At the r2SCAN meta-GGA level, a Ga atom (bonded to 4 O; 3.51 Å from the defect) at an O vacancy (charge 0; the missing O was bonded to 2 Ga and 1 Zn; nearest metals Zn at 1.5 Å, Ga at 1.8 Å, Ga at 2.1 Å, Zn at 3.1 Å and Zn at 3.3 Å) in amorphous In-Ga-Zn oxide (In:Ga:Zn = 1:1:2) (remark: not checked against measurements; a learned potential made the glass; includes a lasting rearrangement of the glass; with the core hole its sign may differ) shows an initial-state Ga 1s binding-energy shift (relative to its element's mean in the defect-free film) of -0.01 eV and an initial-state Ga 1s binding-energy shift (relative to the same atom without the defect) of 0.06 eV.

At the r2SCAN ΔSCF on r2SCAN+rVV10 geometries level, a surface Cu atom (bonded to 9 Cu, and to C of the adsorbate; 0.1 Å above the adsorbate-free surface's top heavy atom; one of 3 alike) beside the adsorbed product of the step Pt(MeCp)Me3 → Pt(MeCp)Me2* + Me* on bare Cu(111) surface (θ = 1.14 nm⁻²) (remark: its lab check passed, but had no case like this; the product may have lower forms) shows a core-level Cu 2p3/2 binding energy (from the Fermi level, calibrated to one measured line) of 932.64 eV, a core-level Cu 2p3/2 binding-energy shift (relative to the substrate's own line) of -0.16 eV, an initial-state part of the Cu 2p3/2 shift (relative to the substrate's own line) of -0.19 eV and a final-state (screening) part of the Cu 2p3/2 shift (relative to the substrate's own line) of 0.03 eV.

According to DD-PBE0 on HSE06 geometries, the Mg-Cd pair (Mg_Ga–Cd_Ga) in GaP (charge -1, spin 1/2, about Cs symmetry, nucleus: Mg with 4 P at 2.45 to 2.49 Å, part of the defect, 2.49 Å from the atom with the most spin) has a quadrupole coupling eQVzz/h of ²⁵Mg of 5.13 MHz and a net spin on the atom (in its Voronoi cell) of 0.026 electrons.

According to GGA-PBEsol, the band of the Si-O stretch of OH bonded to Si (the lower in wavenumber of 2 such; one mode per cell) at the reacting site after the step O-SiMe3* + SiH(NMe2)3 → O-SiH(NMe2)2* + SiMe3(NMe2) (earlier: SiMe3(NMe2) binds at O-H and loses NMe2 as HNMe2) on α-cristobalite SiO2(101) with 4.9 single silanols per nm² (1.6 nm² cell) (remark: not checked against measurements; the product may have lower forms) has an infrared intensity (per cell, field normal to the surface) of 33 km/mol.

At the r2SCAN with a full core hole level, an O atom (neighbours Ga at 1.86 Å (which has 5 O), Ga at 1.90 Å (4 O), In at 2.12 Å (6 O)) in amorphous In-Ga-Zn oxide (In:Ga:Zn = 2:3:1) (defect-free, quenched sample 6, 1 eV broadening, energy scale calibrated to ZnO's measured peak) (remark: such values missed their lab check; a learned potential made the glass) shows an onset of the O K-edge absorption (where the cross-section reaches 0.25 Mb) of 531.88 eV, a centroid of the O K-edge absorption (over 528 to 548 eV) of 538.79 eV, a peak energy of the O K-edge absorption (1st of 3 peaks) of 533.9 eV, a peak energy of the O K-edge absorption (2nd of 3 peaks) of 538.7 eV and a peak energy of the O K-edge absorption (3rd of 3 peaks) of 542.7 eV.

At the r2SCAN meta-GGA level, the Si-Al pair (Si_Ge–Al_Ge) in hexagonal GeO2 (charge -1, C1 symmetry, local vibrational mode: the highest of 11, mainly a stretch of O-Si) (remark: its lab check passed, but had no case like this) shows an isotope shift of the harmonic wavenumber (³⁰Si in place of ²⁸Si at the defect's Si) of -9.8 cm-1 and an isotope shift of the harmonic wavenumber (¹⁸O in place of ¹⁶O at an O 1.59 Å from the defect's Si) of -36.8 cm-1.

At the r2SCAN meta-GGA level, an O atom (bonded to 3 Ga; 2.81 Å from the defect) at an O vacancy holding two H (charge +2; as one H on metal and a hydroxyl; the missing O was bonded to 3 Ga; nearest metals Ga at 1.9 Å, Ga at 2.3 Å, Ga at 2.5 Å, Ga at 2.7 Å and Ga at 2.9 Å) in amorphous Ga2O3 (remark: such values missed their lab check; a learned potential made the glass) shows a quadrupole coupling C_Q of ¹⁷O of 5.00 MHz and a field-gradient asymmetry η of 0.84.

According to harmonic transition-state theory on RPBE//rev-vdW-DF2, the reaction Rh(acac)(cod)* → Rh(cyclo[CH2CH2CHCHCH2CHCHCH])(acac)* + H* on Rh(211) precovered with 5.6 Al per nm² (1.78 nm² cell, acac: acetylacetonate, cod: 1,5-cyclooctadiene) (remark: may be too fast, as any rise to the separated fragments isn't counted) has a log10 of the reaction probability per collision from the gas (300 °C) of -18.3.

At the transition-state theory with Eckart tunneling on ωB97M-V//ωB97X-D3(BJ) level, the protolysis of Ti(CH3CH(CH3)O)4 by CH3OH in the gas phase, giving Ti(CH3CH(CH3)O)3(CH3O) and CH3CH(CH3)OH (remark: this method missed its lab check on rates) shows a log10 of the reaction probability per collision (100 °C, high-pressure limit) of -7.0, a log10 of the reaction probability per collision (200 °C, high-pressure limit) of -6.8, a log10 of the reaction probability per collision (300 °C, high-pressure limit) of -6.6 and a log10 of the reaction probability per collision (400 °C, high-pressure limit) of -6.5.

At the r2SCAN meta-GGA level, interstitial oxygen near the interface between amorphous HfO2 and the underlying amorphous In2O3 (1.1 Å into the amorphous In2O3 from interface 2, bonded to 2 In + 1 O at charge +2, bonded to 1 Hf + 3 In at charge -2, Fermi level at the VBM of amorphous In2O3, against O2 molecules) (remark: one site in one model; includes a wider rearrangement of the stack; not converged with the cell's size; not checked against measurements) shows a formation energy (charge -2) of 2.84 eV.

At the HSE06 hybrid DFT level, the Si-Nb pair (Si_Hf–Nb_Hf) in m-HfO2 (charge -2, spin 1/2, about C1 symmetry, nucleus: Nb with 7 O at 2.09 to 2.30 Å, part of the defect and with the most spin) (remark: not checked against measurements; may be spin-contaminated) shows a quadrupole coupling eQVzz/h of ⁹³Nb of -43.7 MHz and a field-gradient asymmetry η of 0.75.

At the transition-state theory with Eckart tunneling on ωB97M-V//ωB97X-D3(BJ) level, the gas-phase ligand exchange RhCl3 + BBr3 → RhBrCl2 + BBr2Cl (remark: not checked against measurements; in ωB97M-V at 300 °C it's limited by collisions, so only an upper bound; a ground state's spin is unsure; a lower saddle may exist; overstated, as the saddle lies below the reactants) shows a log10 of the rate constant in cm³ molecule⁻¹ s⁻¹ (100 °C, high-pressure limit) of -9.7, a log10 of the rate constant in cm³ molecule⁻¹ s⁻¹ (200 °C, high-pressure limit) of -9.6, a log10 of the rate constant in cm³ molecule⁻¹ s⁻¹ (300 °C, high-pressure limit) of -9.6 and a log10 of the rate constant in cm³ molecule⁻¹ s⁻¹ (400 °C, high-pressure limit) of -9.6.

At the r2SCAN meta-GGA level, cleavage along a (10-10) plane decorated with C interstitials in TaN (P-6m2) (WC-type crystal split between planes 1.70 Å apart, C at 2.95 per nm² (1 per 4 primitive cells of the plane), no net charge, one half N-terminated and the other Ta-terminated, C found on the Ta-terminated half after relaxation) (remark: r2SCAN probably overstates the clean faces' magnetism) shows a Bader charge of C of -1.55 e, a shortest C-Ta distance of 2.026 Å and a height of C above the outermost host atom of -2.03 Å.

According to HSE06 hybrid DFT, a substitutional Ag impurity at the Al site (Ag_Al) in alpha-Al2O3 (R-3c) (μ_tot(q = +1) = 1 μB, μ_tot(q = 0) = 2 μB) (remark: such values missed their lab check) has a relaxation energy (charge +1, from the geometry of charge 0) of 1.01 eV, a Huang Rhys factor (charge +1, from the geometry of charge 0) of 15, an effective phonon energy (charge +1, along the +1/0 configuration coordinate) of 57 meV, a relaxation energy (charge 0, from the geometry of charge +1) of 1.16 eV, a Huang Rhys factor (charge 0, from the geometry of charge +1) of 17 and an effective phonon energy (charge 0, along the +1/0 configuration coordinate) of 58 meV.

At the rev-vdW-DF2 level, N(CH3)2(ads) → CH3NCH2(ads) + H(ads) on TaSi2(10-12) (Si termination, Si precoverage 11.8 nm⁻²) (surface cell area 1.53 nm²) shows a C-H distance in the transition state (breaking bond) of 1.88 Å, a magnitude of the transition state's imaginary frequency (rigid slab) of 366 cm-1, a net Bader charge on the adsorbate in the transition state of -0.84 e and a zero-point correction to the forward barrier of -0.16 eV.

At the r2SCAN meta-GGA level, an O atom (bonded to 3 In and 1 Zn; to 2 In and 1 Zn without the defect; 3.33 Å from the defect) at interstitial H (charge -1; as a hydroxyl; nearest metals In at 2.4 Å, Zn at 2.5 Å, In at 2.7 Å, In at 2.9 Å and In at 2.9 Å) in amorphous In-Zn oxide (In:Zn = 5:1) (remark: not checked against measurements; a learned potential made the glass; it may ionize in a larger cell; metals trap two of the electrons, and in HSE06 such forms are almost never as stable as charge +1; without the cell's charged background, about 0.2 eV higher per unit of positive charge; with the core hole its sign may differ) shows an initial-state O 1s binding-energy shift (relative to its element's mean in the defect-free film) of -0.35 eV and an initial-state O 1s binding-energy shift (relative to the same atom without the defect) of -0.22 eV.